{"formula": "BaAg2P2", "sg": "I4/mmm", "xc": "PET-OMAD-S (machine-learned potential)", "elastic constant C44 [GPa]": 42.27, "Poisson's ratio (Hill average)": 0.283, "longitudinal speed of sound in a polycrystal [km/s]": 4.196, "transverse speed of sound in a polycrystal [km/s]": 2.308, "elastic Debye temperature [K]": 280.1}
{"formula": "Ca₂TiSnO₆", "sg": "Fm3̄m", "xc": "MACE-MPA-0 (machine-learned potential)", "energy of formation [eV/atom]": -2.7}
{"formula": "KSnBr₃", "sg": "R3c", "xc": "DFT-PBEsol", "energy of formation [eV/atom]": -1.3}
{"formula": "Rh₂NiInB", "sg": "P4/mmm", "xc": "DFT-PBEsol", "remark": "without LO-TO splitting", "top optical phonon [cm-1]": 607}
{"formula": "V₄N₂AsSb", "sg": "P6̄m2", "case": "fixed Ti₄N₂AsSb cell", "xc": "DFT-HSE06", "density of states within about 0.2 eV of the Fermi level [states/eV per atom]": 0.673}
{"formula": "In2PbCl6", "sg": "R3", "xc": "DD-r²SCANH+SOC", "calculated smallest direct gap [eV]": 4.385}
{"formula": "Pb₂GeSi₇", "sg": "Imm2", "xc": "WC", "density of states within about 0.2 eV of the Fermi level [states/eV per atom]": 0.084}
{"formula": "B3 BeS", "case": "-2% isotropic strain within the (111) plane", "xc": "DFT-r2SCAN", "energy relative to the unstrained cell [meV/atom]": 9.113, "mean in-plane stress, positive in tension [GPa]": -5.121}
{"formula": "L12 NbRh₃", "case": "+3% isotropic strain within the (110) plane", "xc": "HSE12", "calculated band gap [eV]": 0.0}
{"formula": "Mg₂Cd₂SeTe₃", "sg": "Fmm2", "xc": "DFT-HSE06", "calculated band gap [eV]": 2.2}
{"formula": "ScNbO₄", "sg": "Cmc2₁", "case": "+1.6% isotropic strain within the (001) plane", "xc": "DFT-r2SCAN", "volume [Å³/atom]": 13}
{"formula": "Rb₃KS₂", "sg": "P4̄m2", "xc": "PET-OMat-S (machine-learned potential)", "elastic constant C44 [GPa]": 5.56, "Poisson's ratio (Hill average)": 0.307, "longitudinal speed of sound in a polycrystal [km/s]": 3.162, "transverse speed of sound in a polycrystal [km/s]": 1.669, "elastic Debye temperature [K]": 164.1}